Simulation summary

Compound; Symmetry; Method; Result; expt.
scandium indium nitride Sc2In2N; R-3m; r²SCAN; "density 5.83 g/cm³; energy above competing phases 105 meV/atom; cohesive energy 4.58 eV/atom; states at Fermi level 0.57 per eV per atom"; -
gold sulfide AuS; C2/m; r2SCAN+rVV10; "density 8.82 g/cm³; energy above competing phases -65 meV/atom; cohesive energy 3.53 eV/atom"; -
thorium copper phosphide ThCu2P2; P-3m1; r²SCAN; "density 7.74 g/cm³; cohesive energy 4.98 eV/atom"; -
bismuth scandium chloride BiScCl6; R3; r²SCAN; "density 3.20 g/cm³; energy above competing phases 0 meV/atom; cohesive energy 3.56 eV/atom"; -
hafnium iridium boride HfIr3B; Pm-3m; r²SCAN; "density 17.97 g/cm³; energy above competing phases 209 meV/atom; cohesive energy 7.42 eV/atom; states at Fermi level 0.07 per eV per atom"; -
barium scandium iridium oxide Ba3Sc2Ir2O12; Pn-3m; r²SCAN; "density 6.80 g/cm³; energy above competing phases 29 meV/atom; cohesive energy 5.68 eV/atom"; -
Cu4NbPSe3; R3m; r²SCAN; "density 5.82 g/cm³; energy above competing phases 91 meV/atom; cohesive energy 4.07 eV/atom"; -
theta-Al2O3; C2/m; r²SCAN; "density 3.62 g/cm³; energy above competing phases 21 meV/atom; cohesive energy 6.43 eV/atom"; "density = 3600 kg/m³ (θ, approximate value); Al2O3 (α, R-3c): cohesive energy = 3052 kJ/mol (0 K, from formation enthalpies)"
intermetallic Hf4ReRh2Ir; P4/mmm; r²SCAN; "density 15.64 g/cm³; cohesive energy 7.24 eV/atom; states at Fermi level 0.514 per eV per atom"; -
rubidium bismuth indium fluoride RbBiInF6; F-43m; r²SCAN; "density 4.69 g/cm³; energy above competing phases 225 meV/atom; cohesive energy 3.68 eV/atom; states at Fermi level 0.29 per eV per atom"; -
vanadium iron nickel boride VFeNi2B3; Pnma; r²SCAN; "density 7.02 g/cm³; cohesive energy 5.67 eV/atom; states at Fermi level 0.522 per eV per atom"; -
AgAlTeSe; I212121; r2SCAN+rVV10; "density 5.22 g/cm³; energy above competing phases 27 meV/atom; cohesive energy 3.57 eV/atom"; -
Ni2(PO4)F; Cc; r²SCAN; "density 4.54 g/cm³; energy above competing phases 15 meV/atom; cohesive energy 5.08 eV/atom"; -
vanadium oxide V2O5; P4; r2SCAN+rVV10; "density 3.55 g/cm³; energy above competing phases 18 meV/atom; cohesive energy 5.93 eV/atom"; "V2O5 (Pmmn): cohesive energy = 5.56 eV per atom; V2O5 (rhombic, Pmmn): density = 3.357 g/cm³ (291 K)"
iron chromium tungsten nitride FeCrW2N4; P21/m; r²SCAN; "density 11.34 g/cm³; energy above competing phases 56 meV/atom; cohesive energy 5.91 eV/atom; states at Fermi level 0.16 per eV per atom"; -
intermetallic NaAg2; Fd-3m; revTPSS; "density 6.50 g/cm³; states at Fermi level 0.27 per eV per atom"; -
calcium hafnium oxide Ca2HfO4; Pbam; r²SCAN; "density 5.84 g/cm³; energy above competing phases 3 meV/atom; cohesive energy 6.65 eV/atom"; -
Mg2BN2Br; P-6m2; r²SCAN; "density 3.23 g/cm³; energy above competing phases 35 meV/atom; cohesive energy 4.66 eV/atom"; Mg2BN2Br (monoclinic): density = 3.004 g/cm³ (powder, X-ray density)
intermetallic PdBe2; Fd-3m; LDA; "density 7.20 g/cm³; energy above competing phases 60 meV/atom; states at Fermi level 0.46 per eV per atom"; -
barium copper fluoride Ba2CuF6; Cmce; r2SCAN+U+rVV10; "density 5.63 g/cm³; energy above competing phases -21 meV/atom"; -
TiTa3C2N2; R-3m; r²SCAN; "density 12.57 g/cm³; energy above competing phases 81 meV/atom; cohesive energy 7.76 eV/atom; states at Fermi level 0.35 per eV per atom"; -
lithium niobium nitride Li2Nb3N4; R-3m; r²SCAN; "density 6.47 g/cm³; energy above competing phases 149 meV/atom; cohesive energy 5.68 eV/atom; states at Fermi level 0.36 per eV per atom"; -
tungsten molybdenum rhenium carbide W3MoRe2C6; P-6; r²SCAN; "density 14.77 g/cm³; energy above competing phases 34 meV/atom; cohesive energy 7.63 eV/atom; states at Fermi level 0.22 per eV per atom"; -
Na6Cu3MnTi2O12; C2/m; r2SCAN+U; density 4.43 g/cm³; -